Computed values

Ag3AlGa2S6 (P31c); r2SCAN meta-GGA; directional harmonic mean hole mass ⟨1/mh*⟩⁻¹: 0.610 m₀; median optical excitation energy: 5.279 eV; energy per atom referenced to the P31m-ordered phase with 67% unlike pairs: -0.051 meV/atom
PrFeSiGe (Amm2, orthorhombic), uniaxial strain ∥ [001]: -3%, transverse dimensions constant; DFT (PBEsol); nearest-neighbor distance averaged over all atoms: 2.475 Å; minimum first-shell coordination distance d_min of Fe: 2.246 Å; longest Fe bond length in the first coordination shell: 2.309 Å
ordered Sr₀.₅Ca₀.₅N₂ (C2, monoclinic), at a pressure of 2 GPa; optB88-vdW; calculated band-gap energy: 0.0 eV
Sc₃Sb₂Te (P-3m1, trigonal); HSE06 hybrid DFT; heat of formation: -1.2 eV/atom
TaRh (Pmma, orthorhombic); DFT (PBEsol); density of electronic states g(E) within roughly 0.4 eV on either side of the Fermi level: 0.807 states/eV per atom; Voigt–Reuss–Hill shear modulus: 84.09 GPa; polycrystalline Young's modulus (Hill): 227.8 GPa; Hill-averaged Poisson ratio: 0.354; polycrystalline longitudinal elastic wave velocity vl: 4.932 km s⁻¹; shear sound speed (polycrystalline): 2.343 km s⁻¹
Pt₃AuPd₂Cu₆ (I4mm, tetragonal), (100) plane strained biaxially by +3%; DFT (PBEsol) (remark: doubtful: the average over energy may be far from the value at the Fermi level itself, and can even change the other way); density of electronic states g(E) within roughly 0.4 eV on either side of the Fermi level: 0.814 states/eV per atom
ordered Mg₃Si₀.₅Ge₁.₅ (Cm, monoclinic); SevenNet-l3i5 (machine-learned potential); shear sound speed (polycrystalline): 1.997 km s⁻¹; Debye temperature ΘD from the average sound velocity: 247.7 K
ordered Ba₀.₂₅Sr₀.₇₅O₂ (Fmmm, orthorhombic), -3% strain applied along the [001] axis; PET-OMAD-S (machine-learned potential); E(ε) − E(0): 8.689 meV/atom; uniaxial stress (tension positive): -6.202 GPa